DFT results

stannite Cu2ZnGeS4 (I-42m) (-1.5% biaxial strain in the (001) plane) was studied in HSE06, where its lowest zone-center optical phonon frequency (negative if imaginary) equals 81.84 cm-1.
Within HSE06, Li2CrOBr5 (Cm) is found to have a lowest zone-center optical phonon frequency (negative if imaginary) of 16.32 cm-1.
rhombohedral YHgNS (R-3m) was studied in r²SCAN+D3(BJ), where its lowest zone-center optical phonon frequency (negative if imaginary) equals 32.12 cm-1.
Within SOGGA11, tetragonal CaAuHg<sub>3</sub> (I4mm) is found to have a lowest zone-center optical phonon frequency (negative if imaginary) of 33.95 cm-1.